DFT results

When GaB3N2P2 [P3m1, no. 156] is calculated with PET-OMAD-S (machine-learned potential) (remark: doubtful: it includes the strain energy of another functional's geometry), the formation energy is 0.14 eV per atom.

When GaAlNAs [Cm] (Cm order with 58% unlike pairs) is calculated with TPSS (remark: doubtful: it includes the strain energy of another functional's geometry), the energy relative to the Pm order is -0.933 meV/atom.

We ran PBE on Cs6OCl4 [R-3c, no. 167] ((0001) biaxial strain, ε_∥ = +2%, ε_⊥ = 0) and found that its energy relative to the unstrained cell is 2.196 meV/atom and its mean in-plane stress, positive in tension is 0.425 GPa.

When Cs2CdPbBr6 [P4/mmm] is calculated with HSE06@PBE, the calculated band gap is 1.43 eV.